DFT results

## MoReTe$_4$ (space group P-6m2)
r2SCAN+rVV10 results
average volume per atom: 26.0 Å³/atom

## Cu2Ni (space group I4/mmm)
PBE results
formation enthalpy: 0.02 eV atom⁻¹

## MoSeTe (space group Pm), uniaxially strained by +1% along [001]
rev-vdW-DF2 results
maximum first-shell bond length around selenium: 2.562 Å
average Poisson strain: -0.064 %

## ZrTaGe2 (space group #166)
PET-OMat-S (machine-learned potential) results
remark: without LO-TO splitting
top zone-centre optical mode: 244 cm^-1